DFT results

At the HSE06 ΔSCF on r²SCAN geometries level, a vacancy of O next to interstitial H in ZrSiO4 (space group I41/amd) (charge -3, atom: O with 1 Si at 1.58 Å and 1 Zr at 2.00 Å, 4.3 Å from the defect) (remark: such values missed their lab check) shows a core-level O 1s binding-energy shift (relative to the perfect crystal) of -1.52 eV.
According to RPBE on r²SCAN geometries, Ni migration by the interstitial mechanism in TaB2 (space group P6/mmm) (remark: not checked against measurements) has an energy of the true interstitial above the lowest form, where it takes a host atom's site of 2.82 eV.
At the HSE level, Cu on Zn's site next to Na on Zn's site in wurtzite ZnO (space group P63mc) (charge -1, spin 1/2, about Cs symmetry, nucleus: O with 3 Zn at 1.95 to 1.97 Å and 1 Cu at 2.00 Å, 2.0 Å from the atom with the most spin, mean of 2 alike) shows a net p spin on the atom (in its PAW sphere) of 0.034 electrons.
At the r²SCAN + harmonic transition-state theory level, diffusion of interstitial P in Pt (platinum) (space group No. 225) (remark: not checked against measurements; run without spin, though r2SCAN would give the crystal moments; the small cell strains the saddle, raising its energy; most of the impurity would be trapped at vacancies, so a measured diffusivity would be lower) shows a log10 of the diffusivity in m²/s (100 °C) of -21.3, a log10 of the diffusivity in m²/s (400 °C) of -14.5, a log10 of the diffusivity in m²/s (800 °C) of -11.4, an activation energy of diffusion (Arrhenius slope at 400 °C) of 1.12 eV and a log10 of the diffusion prefactor D0 in m²/s (400 °C) of -6.2.
At the r²SCAN molecular dynamics level, the recoil ejection of Cl from the surface of α-Al2O3(0001) slab with O exchanged for 2 Cl at a density of 2.9 per nm², starting from the clean surface (kick along the outward normal to the Cl atom, which has 2 Cl-Al bonds to the surface and lies 0.24 Å below the highest atom, 1.37 nm² cell at 0 K, one trajectory after a recoil of 7.816 eV) (remark: the fragment may still share charge with the slab where its flight was stopped) shows a rise of the Cl (at 8.36 fs) of 0.53 Å, a rise of the Cl (at 17.72 fs) of 1.07 Å, a rise of the Cl (at 26.6 fs) of 1.51 Å, a rise of the Cl (at 38.8 fs) of 2.04 Å, a rise of the Cl (at 52.81 fs) of 2.58 Å and a rise of the Cl (at 65.7 fs) of 3.02 Å.
At the HISS level, interstitial Cl in amorphous In-Ga-Zn oxide (In:Ga:Zn = 10:1:1) (remark: a learned potential made the glass; not checked against measurements; a lower hop is often missed; one hop doesn't show how mobile it is) shows a standard deviation over sites of the lowest single-hop barrier (charge -1, Cl moves to another place) of 0.70 eV.
At the ωB97M-V/SMD//B3LYP-D4 with no outer waters level, aqueous [VO(SO4)(H2O)4] (distorted octahedral, doublet, ligand bound by 1 sulfuryl O; ligand, in any protonation state: sulfate) shows a HOMO energy of -10.035 eV, a LUMO energy (may be a diffuse state) of 0.159 eV, a continuum solvation energy of -304.6 kJ/mol and a dipole moment of 25.62 D.
According to optB86b-vdW, a bilayer of GaSe-type GaInTe2 (Te-In-Ga-Te from the bottom) on GaSe-type GaInTe2 (Te-Ga-In-Te from the bottom) in AbbA CbbC stacking (sites lettered from the bottom, anions in capitals) (remark: not checked against measurements) has an interlayer shear mode of rigid layers of 13.0 cm-1 and an interlayer breathing mode of rigid layers of 20.3 cm-1.
At the HSE level, O-deficient site (V_O) with 2 F added, close to the a-La2O3/a-SiO2 interface (1.8 Å into the amorphous La2O3 from interface 1) (remark: one site in one model; a nearby site is lower; a lower state of another sort isn't counted; includes a wider rearrangement of the stack; not checked against measurements) shows a binding energy (positive if bound) relative to 2 free F atoms (charge +1 before and after) of 11.03 eV.
According to ωB97X-D3(BJ), the gas-phase ligand exchange HfF4 + BCl3 → HfClF3 + BCl2F has a transition-state entropy at 298 K and 1 bar (relative to the separated reactants, singlet path, step 2 of 2) of -158.6 J/(mol K) and a zero-point contribution to the transition-state enthalpy (relative to the separated reactants, singlet path, step 2 of 2) of 3.0 kJ/mol.
At the r²SCAN on HSE06 geometries level, a S atom occupying a Si lattice site (S_{Si}) in zincblende SiGe (space group No. 216) (an ordered alloy, charge +1, spin 1/2, about Td symmetry, nucleus: Ge with 3 Si at 2.39 Å and 1 S at 2.51 Å, with the most spin, mean of 4 alike) shows a net spin on the atom (in its Voronoi cell) of 0.120 electrons.
According to TASK, an Al vacancy near the interface of a Si3N4 layer on the polar faces of Al0.25Ga0.75N (5.8 Å into the Al0.25Ga0.75N from interface 1, the metal face, (0001), of Al0.25Ga0.75N against Si3N4, at a site bonded to 4 N) (remark: one site in one model; a metastable level in HSE06; the defect moves or rebonds away from this site; the same calculation in HSE06 missed its lab check) has a transition level above valence band of Al0.25Ga0.75N (+3/+2) of 0.88 eV and a transition level above valence band of Al0.25Ga0.75N (+2/+1) of 0.27 eV.
According to PBEsol on HSE06 geometries, the Fe-Ca pair (Fe_{Ga}–Ca_{Ga}) in beta-gallium oxide (space group No. 12) (charge -1, spin 5/2, on the Ga site with 6 O at a mean 2.00 Å and the Ga site with 6 O at a mean 2.00 Å, about C1 symmetry, nucleus: Fe with 6 O at 1.88 to 2.13 Å, part of the defect and with the most spin) has a net spin on the atom (in its Voronoi cell) of 4.024 electrons.
At the HSE level, an N vacancy with added 2 F near the interface of pseudomorphic Al0.25Ga0.75N on GaN(0001) (1.0 Å into the Al0.25Ga0.75N from interface 1, the Ga face, (0001), of GaN against Al0.25Ga0.75N) (remark: one site in one model; not checked against measurements) shows a passivation reaction energy (negative if exothermic) exchanging atoms with F2 molecules (Fermi level at mid-gap of GaN) of -6.41 eV and a passivation reaction energy (negative if exothermic) from 2 HF, releasing H2 (Fermi level at mid-gap of GaN) of -0.60 eV.
At the LAK on r²SCAN geometries level, an In atom (neighbours O at 2.07, 2.09, 2.10, 2.18, 2.20 and 2.55 Å; nearest metal In at 3.01 Å; 2.95 Å from the defect) at interstitial H (charge +1; as a hydroxyl; nearest metals In at 2.4 Å, Zn at 2.6 Å, In at 2.6 Å, In at 2.9 Å and Ga at 3.0 Å) in amorphous In-Ga-Zn oxide (In:Ga:Zn = 3:1:1) (remark: such values missed their lab check, which had only other elements; a learned potential made the glass) shows a quadrupole coupling C_Q of ¹¹⁵In of -239 MHz and a field-gradient asymmetry η of 0.81.
At the r²SCAN with semicore states level, a Ga atom (bonded to 5 O at 1.85 to 2.03 Å) in amorphous GaZnO_x (Ga/Zn = 1/1) (defect-free, quenched sample 5) (remark: such values missed their lab check; a learned potential made the glass) shows a quadrupole coupling C_Q of ⁷¹Ga of -16.1 MHz.
At the HSE06-D3(BJ)//r²SCAN+rVV10 level, the reaction Al* + 3 F* + 3 Hacnac(g) → Al vacancy + Al(acnac)3(g) + 3 HF(g) (acnac = 4-iminopent-2-en-2-olate) at a top Al atom (originally bonded to 5 F) on α-AlF3(01-12), five-coordinated site (1.92 nm² cell) (remark: r2SCAN+rVV10 missed its lab check on which materials etch) shows an overall reaction energy per atom removed of 4.78 eV.
At the HSE06-D3(BJ) on r²SCAN+rVV10 geometries level, one H2 molecule on free-standing pristine monolayer 1H-WSe2 (remark: r2SCAN+rVV10 missed its lab check on the few such cases measured) shows an adsorption energy (in its physisorption well, negative if bound) of -0.051 eV.
At the r²SCAN with HSE06 band edges + a polaron self-interaction correction level, a Ba atom occupying an Al lattice site (Ba_{Al}) in magnesium aluminate spinel (in the growth that favours it most, with chemical potentials relative to the elements of -5.34 eV for Ba and -6.77 eV for Al) (remark: not converged with the cell's size; not checked against measurements) shows a formation energy with Fermi level at valence band top (charge 0) of 7.08 eV.
According to transition-state theory with Eckart tunneling on ωB97M-V//ωB97X-D3(BJ), the ligand-exchange pathway from Ta(CH3)3Cl2 + GeH4 to TaH(CH3)2Cl2 + GeH3CH3 in the gas phase (remark: not checked against measurements) has a log10 of the reaction probability per collision (100 °C, high-pressure limit) of -26.2, a log10 of the reaction probability per collision (200 °C, high-pressure limit) of -21.7, a log10 of the reaction probability per collision (300 °C, high-pressure limit) of -18.8 and a log10 of the reaction probability per collision (400 °C, high-pressure limit) of -16.7.
According to r²SCAN, the Mn-Mg pair (Mn_{Ga}–Mg_{Ga}) in GaN (gallium nitride) (in its lowest form at each charge) (remark: not checked against measurements) has a lowest principal value of the elastic dipole (positive if it expands the crystal) (charge -1, Fermi level at the valence band top) of 1.7 eV, a middle principal value of the elastic dipole (positive if it expands the crystal) (charge -1, Fermi level at the valence band top) of 6.6 eV and a highest principal value of the elastic dipole (positive if it expands the crystal) (charge -1, Fermi level at the valence band top) of 6.9 eV.
At the ωB97X-D3(BJ) level, the gas-phase ligand exchange Ti(CH3CH(CH3)O)4 + BH3 → TiH(CH3CH(CH3)O)3 + BH2OCH(CH3)2 shows a Ti-O distance (reacting bond in the first reactant) of 1.80 Å, a Ti-O Mayer bond order (reacting bond in the first reactant) of 0.97, a Hirshfeld charge on the Ti in the first reactant of 0.60 e, a B-H distance (reacting bond in the second reactant) of 1.20 Å, a B-H Mayer bond order (reacting bond in the second reactant) of 0.98 and a Hirshfeld charge on the B in the second reactant of 0.18 e.
According to r²SCAN+rVV10, Sr single atom on freestanding graphene with a one-hexagon pore whose 6 edge atoms are singly passivated by F (where it lands) (remark: the spin state depends on the k-mesh) has a Hirshfeld moment of Sr of 0.00 μB and a net spin moment of 0.0 μB.
At the rev-vdW-DF2 level, the band of the antisymmetric Si-N stretch of N bonded to Hf and two Si (one mode per cell) at the reacting site after the step N-HfCl2(NH2)* + NH3 → N-HfCl(NH2)2* + HCl (earlier: HfCl4 binds at N-H and loses Cl as HCl, then NH3 replaces the grafted group's Cl with NH2, releasing HCl) on β-Si3N4(0001) with 6.0 NH2 and 6.0 NH per nm² (1.5 nm² cell) (remark: not checked against measurements; the product may have lower forms) shows an infrared intensity (per cell, field normal to the surface) of 62 km/mol.
At the B2GP-PLYP-D3(BJ)//ωB97X-D3(BJ) level, the gas-phase ion-pair formation e⁻ + CoCp(C2Me2) → CoCp⁻ + MeC≡CMe⁺ + e⁻ (C2Me2: 2-butyne) (remark: not checked against measurements; a ground state's spin is unsure; spin-contaminated; a structure keeps a stray imaginary mode) shows a thermochemical threshold energy at 0 K of 10.18 eV.
According to RPBE on rescaled r²SCAN geometries, P trapped at a vacancy in W (tungsten) (space group No. 223) (the lowest of the inequivalent W sites, vacancies in equilibrium, under 1 bar each of PH3 and H2, if no compound forms) (remark: not checked against measurements) has a log10 of the solubility in P atoms per host atom (100 °C) of -12.1, a log10 of the solubility in P atoms per host atom (400 °C) of -6.0 and a log10 of the solubility in P atoms per host atom (800 °C) of -3.0.
According to r²SCAN+rVV10, a freestanding (011)-oriented Hf0.5Zr0.5O2 thin film 8 cation layers thick, cut from the ferroelectric orthorhombic Pca2_1 phase (polar axis c, Hf and Zr in alternate planes, 1×2 cell, with 1 × (OH⁻ added on the positive face and H⁺ added on the negative face) per 75 Å² cell) (remark: not checked against measurements; the bare film is only metastable; sensitive to the arrangement of H) has a change in ionisation energy from the bare film (from the bulk band edge, mean of both faces) of 0.38 eV.
At the RPBE//rev-vdW-DF2 level, the reaction Ir(MeCp)(cod)* → Ir(cyclo[C(CH2)CHCHCHCH])(cod)* + H* on Ir(211) precovered with 5.5 H per nm² (1.82 nm² cell, cod: 1,5-cyclooctadiene) (remark: the barrier may be far too high, as the path may not begin at the reactant's lowest pose; any barrier to entering the layer is left out) shows an energy of the transition state relative to the gas-phase reactant of 1.30 eV.
At the r²SCAN-D4/SMD//B3LYP-D4 with no outer waters level, the aqueous complexation reaction Sn(NO3)(H2O)3⁺ + NO3⁻ = Sn(NO3)2(H2O)2⁰ + H2O (ligand, in any protonation state: nitrate) (remark: the same calculation in ωB97M-V/SMD missed its lab check; the method's mean absolute error on like measurements is 10.1 log units) shows a log10 of the binding constant at 25 °C of 2.3.
At the r²SCAN level, Al on La's site next to Y on La's site in hexagonal La2O3 (space group P-3m1) (charge 0, C1 but nearly Cs symmetry, local vibrational mode: the highest of 4, mainly a stretch of O-Al) (remark: its lab check passed, but had no case like this) shows a harmonic wavenumber of 692 cm-1 and a harmonic wavenumber (¹⁸O in place of ¹⁶O at an O 1.78 Å from the defect's Al) of 686 cm-1.
At the ωB97M-V//r²SCAN+rVV10 level, the ligand transfer F* + Ga(CH3)3 → CH3* + GaF(CH3)2, which hands CH3 to a top Hf atom (originally bonded to 5 F and 1 O) on non-crystalline HfO2 with 6.7 F atoms per square nanometre (1.19 nm² cell) (remark: r2SCAN+rVV10 missed its lab check on barriers; a higher saddle may lie on the way; a lower path may exist; a more strongly bound state lies off this path; one patch of a glass that a learned potential made; the barrier may be largely the molecule's release from another site; the saddle may be that of another motion; the surface is metastable, as it has a lower form) shows an overall barrier (largest rise from any state to a later one, desorption included) of 1.91 eV.
According to PBEsol ΔSCF on HSE06 geometries, a C atom (bonded to 4 Si at 1.88 to 1.92 Å; 4.8 Å from the defect's centre; 1.0 Å into the 4H-SiC from the interface) at interstitial H (charge +1; 1.3 Å into the amorphous SiO2 from the interface) in a stack of SiO2 on 4H-SiC(1-100) (remark: atoms' shifts narrowly missed their lab check; one small model of the interface) has a core-level C 1s binding-energy shift (relative to the same atom without the defect) of 0.36 eV, an initial-state part of the C 1s shift (relative to the same atom without the defect) of 0.37 eV and a final-state (screening) part of the C 1s shift (relative to the same atom without the defect) of -0.01 eV.